At the r2SCAN+U+rVV10 level, MoCs$_{2}$BrCl$_{5}$ [I4mm, #107] shows an average Cs vibrational frequency ω$_{av}$ of 57 cm-1, an average Mo vibrational frequency ω$_{av}$ of 187 cm-1, an average Br vibrational frequency ω$_{av}$ of 110 cm-1 and an average Cl vibrational frequency ω$_{av}$ of 167 cm-1.
According to r2SCAN+rVV10, trigonal magnesium antimonide has an average self-force constant of Mg of 59 N/m and an average self-force constant of Sb of 94 N/m.